First-principles data

DFT-r2SCAN predicts that a pair made of the Zr vacancy and C at an interstitial site (V$_{Zr}$–C$_{i}$) in Al$_{3}$Zr (#139) (D023 structure) (remark: not checked against measurements) has a relative formation energy of C (most stable site = 0) under extreme Al-rich conditions, at which a native defect forms at no energy cost of 0.00 eV, a relative formation energy of C (most stable site = 0) under extreme Zr-rich conditions, at which a native defect forms at no energy cost of 2.70 eV and a formation energy above that of the most favorable C site, for chemical potentials at the middle of their allowed range of 1.30 eV. RPBE gives a pair made of the Al vacancy and C at an interstitial site (V$_{Al}$–C$_{i}$) in Al$_{3}$Ti (#139) (vacancy on the 2b Al site, D022 structure) (remark: not checked against measurements) a relative formation energy of C (most stable site = 0) under extreme Al-rich conditions, at which a native defect forms at no energy cost of 1.93 eV, a relative formation energy of C (most stable site = 0) under extreme Ti-rich conditions, at which a native defect forms at no energy cost of 1.34 eV and a formation energy above that of the most favorable C site, for chemical potentials at the middle of their allowed range of 1.64 eV. RPBE gives off-center C on V's site in VSi2 (P6222) (remark: not checked against measurements; only metastable, as the same atoms are lower as a pair) a relative formation energy of C (most stable site = 0) under extreme Si-rich conditions, at which a native defect forms at no energy cost of 0.67 eV.